First-principles data

hexagonal delafossite ScCuO2, scandium-site molybdenum (Mo_Sc), 1 in 8 by r2SCAN+rVV10 => M_tot per cell 3 μB, highest spin magnetic moment among all atomic sites 1.911 μB
Sr2Pd4P3 (I-4m2) by DFT (PBEsol) => density of states within about 0.2 eV of the Fermi energy 0.507 states/eV per atom, Hill-averaged shear modulus GH 43.53 GPa, VRH Young's modulus 115.6 GPa, elastic tensor component C11 168.2 GPa, elastic tensor component C12 84.76 GPa, elastic tensor component C13 76.20 GPa
Rb2LiCrBr6 (P-3m1, no. 164) by DFT (LDA) => magnetic moment per atom 0.3 μB per atom
Hf2PtSi2(100) (P4/mbm, no. 127), 6.3 Å film by hybrid DFT (HSE06) => CBM depth below vacuum 3.6 eV
Hf2Ta3NbC6 (P-1, no. 2), neutral carbon interstitial (C_i), 24-atom cell, from the pure elements by DFT (LDA) (remark: doubtful: it includes the strain energy of another functional's geometry) => defect formation enthalpy ΔHf 4.7 eV
Pt7Ni2 (P-31m, no. 162), nickel-site cobalt (Co_Ni), 1 in 6 by DFT (PBEsol) => density of states within about 0.4 eV of the Fermi energy 1.400 states/eV per atom, spin polarisation in the vicinity of the Fermi level -30.44 %, M_tot per cell 10.85 μB, highest spin magnetic moment among all atomic sites 2.131 μB
CN, (010)-oriented slab, about 11 Å thick, with Ge for the outermost C by N12 => calculated band gap Eg 0.0 eV
Ga7AlN6P2 (Pm, no. 6), neutral missing gallium atom (v_Ga) (site 4 of 5), 32-atom cell by hybrid DFT (HSE06) => calculated largest spacing between adjacent energy levels near the Fermi level 0.637 eV, calculated electronic gap between occupied and empty levels 0.175 eV, M_tot per cell 1 μB, highest spin magnetic moment among all atomic sites 0.546 μB
AcGaF6(11-20) (R-3m, no. 166), 7.1 Å film by GAM => E_vac − E_VBM 9.1 eV
MgCdZn4O6 (Cmmm, no. 65) by DFT (LDA) => volume 10 Å^3/atom
BaSrZnWO6 (F-43m, no. 216), neutral missing barium atom (v_Ba), 40-atom cell, from the pure elements by DFT (PBEsol) => defect formation enthalpy ΔHf 9.1 eV
niobium digermanide (P3212, no. 153), niobium-site tungsten (W_Nb), 1 in 9 by hybrid DFT (HSE06) (remark: doubtful: it includes the strain energy of another functional's geometry) => substitutional energy 1.6 eV
barium zincate(100) (Pna21, no. 33), 12.6 Å film by HSE12 => CBM depth below vacuum 0.7 eV
La2PTe(11-20) (R3m, no. 160), 8.5 Å film by hybrid DFT (HSE06) (remark: doubtful: it includes the strain energy of another functional's geometry) => γ_surf 0.9 J m-2
CaPS3 (R-3, no. 148) by RS-DDH => calculated largest spacing between adjacent energy levels near the Fermi level 4.381 eV, calculated electronic gap between occupied and empty levels 4.381 eV
MgHg2SSe2(010) (Cmc21, no. 36), 10.9 Å film by DFT (r2SCAN) => CBM depth below vacuum 4.6 eV
Ti4C2SbP (P-6m2, no. 187) by PET-MAD-S 1.6 (machine-learned potential) => formation energy from the elements -1.0 eV per atom
Na2PdH6(111) (Fm-3m, no. 225), 12.5 Å film by r2SCAN+rVV10 => CBM depth below vacuum 2.5 eV
Sc3AlO6 (C2/m, no. 12), scandium-site yttrium (Y_Sc) (5-fold site), 1 in 12 by PET-OMat-S (machine-learned potential) => substitutional energy -0.5 eV
YB2C2(101) (I4/mcm, no. 140), 6.4 Å film by optB86b-vdW => density of states within about 0.2 eV of the Fermi energy 0.327 states/eV per atom
ordered Cd0.75Zn0.25S (P3m1, no. 156), zinc-site copper (Cu_Zn) (site 1 of 2), 1 in 6 by r2SCAN+rVV10 (remark: doubtful: it includes the strain energy of another functional's geometry) => substitutional energy 2.0 eV
Cu3AsS2Se2 (Fmm2), W substituting for As, 1 in 4 by DFT (r2SCAN) => density of states within about 0.4 eV of the Fermi energy 0.247 states/eV per atom
V4WRu(110) (P4/mmm, no. 123), 8.4 Å film by DFT (r2SCAN) => average nearest-neighbor distance ⟨dNN⟩ 2.527 angstrom, geometric slab thickness excluding atomic radii 6.400 angstrom, minimum interatomic distance 2.456 angstrom
Ca4LaY3Ir4Zn4 (C2, no. 5) by hybrid DFT (HSE06) => volume 24 Å^3/atom